Simulation summary

With RPBE//rev-vdW-DF2, we obtain for cyclo[CCH(O)CH$_2$CH$_2$CCHCHCH]* + * → cyclo[C(O)CCHCHCHCCH$_2$CH$_2$]* + H* over Rh(211) a reaction barrier measured from the adsorbed reactant of 0.66 eV.
With rev-vdW-DF2, we obtain for the reaction Ru(acac)2(CO)2* → Ru(CH3C(O)CHC(CH2)O)(acac)(CO)2* + H* on Ru(10-15) (acac: acetylacetonate) (remark: this method missed its lab check) a reaction barrier measured from the adsorbed reactant of 0.26 eV and an apparent activation barrier, referenced to the gas-phase reactant of -3.11 eV.
With RPBE//rev-vdW-DF2, we obtain for the dissociation of adsorbed BH$_2$N(CH$_3$)$_2$ into adsorbed BHN(CH$_3$)$_2$ and H on Mo(111) a reaction barrier measured from the adsorbed reactant of 0.09 eV and an apparent activation barrier, referenced to the gas-phase reactant of -0.68 eV.
With rev-vdW-DF2, we obtain for the reaction N2H4* → 2 NH2* on Ir(111) precovered with 1.2 (MeCp) per nm² (1.61 nm² cell) (remark: this method missed its lab check on clean surfaces' barriers) a reaction barrier measured from the adsorbed reactant of 0.29 eV and an activation barrier for the back reaction starting from separately adsorbed products of 1.39 eV.